Calculated properties

Within r²SCAN+rVV10, Ag2CdSiS4 in I-42m is found to have an average volume per atom of 22 A^3/atom. AcFeSiH in P4/nmm (double counting: fixed, bands: pbesol, kelvin: 600) was studied in PBEsol+DMFT at 600 K with a fixed double counting, paramagnetic, where its DMFT bandgap Eg in the PM phase equals 0.0 eV, its mass enhancement m*/m from DFT+DMFT equals 1.80, its Sommerfeld constant per formula unit calculated within DMFT equals 12.0 mJ/(mol K²), its maximum persistent local magnetic moment along one axis in the paramagnetic state (DMFT) equals 0.90 Bohr magnetons and its largest equal-time local moment along one axis in DMFT equals 1.96 Bohr magnetons.